Simulation summary

TiMo2S3Se3 (space group Cm), substitutional Bi impurity at the S site (Bi_S) (next to 1 Mo and 2 Ti), 1 in 9 | SevenNet-l3i5+D3(BJ) (machine-learned potential) | substitution energy 2.18 eV
(11-20)-oriented MgCdSTe surface (space group R3m), 10.8 Å film | N12 (remark: doubtful: it includes the strain energy of another functional's geometry) | surface energy 0.20 J/m2
Ca2Au3Zn6 (space group P31m), neutral antisite Zn on the Au sublattice (Zn_Au), 33-atom cell, from the pure elements | optB88-vdW (remark: doubtful: it includes the strain energy of another functional's geometry) | formation energy 0.81 eV
(010)-oriented Pb3SnSe4 surface (space group C2/m), 8.6 Å film | HSE | calculated band gap 1.44 eV